First-principles data

full-Heusler Co₂FeAl, Pd_Co, 1/16 substitution by PBEsol+DMFT => largest screened d-shell local moment in the paramagnetic phase 2.562 μB, largest instantaneous d-shell magnetic moment 2.771 μB
BaRu4Sb12 (Im-3), Pt substituting for Ru, 1 in 8 by PBEsol => lattice constant a 9.316 angstrom, ⟨d⟩ from the doped site to its 6 NNs 2.685 angstrom, relative variation of the volume per atom 0.355 %
orthorhombic ScHfNi (Pnma) by r2SCAN => formation energy from the elements -0.38 eV/atom
Ta₅Mo₄Co, (110)-oriented film, ≈9-Å-thick layer by PBEsol => lattice constant a 4.500 angstrom, lattice parameter b 15.66 angstrom, average distance from each atom to its closest neighbor 2.644 angstrom, geometric thickness (center to center of the outermost atoms) 6.754 angstrom
monoclinic BaCuBSe₃ (C2/m) by HSE06 => calculated smallest direct gap 1.813 eV
orthorhombic ordered Si₄Sn₂.₅Ge₀.₅C (Amm2) by r2SCAN (remark: doubtful: the cell and its end members may not have kept one structure) => ΔH_mix relative to Si₄CGe₃ (Pmm2) and Si₄CSn₃ (Pmm2) 33.16 meV/atom
ScSe₂, (001)-oriented film, ≈10-Å-thick layer by LDA => electron affinity 4.56 eV
tetragonal Y₂Pd₂In (P4/mbm), (100) surface plane, 3.8 Å thick film by PET-OMAD-S (machine-learned potential) => surface energy σ 1.30 J/m²